formula; system; method; remark; depth of the (+1/-1) level below the conduction band edge with each charge state at its most stable site and only the hydride counted at -1 [eV]; (+1/-1) charge transition level below the conduction band minimum, between the most stable site of each charge state [eV]
interstitial H in amorphous InGaZnO4 (cooling rate of 270 × 10¹² K/s); number of atoms: 168, sample index: 5; HISS; "a learned potential made the glass; not checked against measurements"; -0.28; 0.36